{"compound": "Ga4AlAsBi4", "space_group": "R3m, #160", "method": "r2SCAN meta-GGA", "remark": "metallic, and in good metals electrons carry most of the heat; the lattice part leaves out scattering by electrons, so may be too high", "lowest ω_opt(Γ) (< 0 if imaginary) [cm⁻¹]": 26.08, "average lattice thermal conductivity at 300 K [W/m-K]": 8.290, "lattice thermal conductivity κ⊥ (normal to c) at 300 K [W/m-K]": 9.050}
{"compound": "tin germanide (SnGe3)", "space_group": "R-3m, #166", "system": "+3% uniaxial strain along [11-20]", "method": "GFN1-xTB (tight binding)", "elastic strain energy [meV atom⁻¹]": 4.708, "uniaxial stress (+ tensile, − compressive) [GPa]": 1.788}